Within r²SCAN on HSE06 geometries, a Ti-on-Si substitution adjacent to a F interstitial defect in 4H-SiC (4H polytype, charge 0, spin 1/2, on the quasi-cubic site of Si, about Cs symmetry, nucleus: F with 1 C at 1.43 Å and 1 Ti at 1.87 Å, part of the defect, 1.87 Å from the atom with the most spin) (remark: this charge is never the stable one; rough, as it's sensitive to the k-mesh; in a test radical the isotropic part was over 25% off the all-electron value) is found to have a ¹⁹F isotropic hyperfine interaction A_iso of 50.8 MHz and an axial component b of the fluorine-19 hyperfine interaction (A∥ = a_iso + 2b) of 6.27 MHz.

A F-on-O substitution adjacent to a F-on-O substitution in zircon-type ZrSiO4 (charge +1, spin 1/2, about C2 symmetry, nucleus: F with 1 Si at 1.66 Å and 2 Zr at 2.32 to 2.51 Å, part of the defect, 2.32 Å from the atom with the most spin, mean of 2 alike) was studied in PBEsol on HSE06 geometries (remark: this charge is never the stable one; in a test radical the isotropic part was over 25% off the all-electron value), where its ¹⁹F isotropic hyperfine interaction A_iso equals 54.2 MHz and its axial component b of the fluorine-19 hyperfine interaction (A∥ = a_iso + 2b) equals 11.2 MHz.